crystal	system	functional	remark	stable charge with the Fermi level at the VBM of amorphous InGa3Zn2O8 [e]	stable charge with the Fermi level at the CBM of amorphous InGa3Zn2O8 [e]
O vacancy in the vicinity of the a-InGa₃Zn₂O₈/a-Al₂O₃ interface	3.9 Å into the amorphous InGa3Zn2O8 from interface 2, at a site bonded to 2 Ga + 1 Zn	DFT-HSE06	one site in one model; shallow levels aren't counted; a lower structure may be missing	2	0.00
an O vacancy near the interface of amorphous HfO2 on amorphous InGa3Zn2O8	1.4 Å into the amorphous InGa3Zn2O8 from interface 1, at a site bonded to 2 Ga + 1 Hf	HISS	one site in one model; shallow levels aren't counted; includes a wider rearrangement of the stack; a lower structure may be missing	2	0.00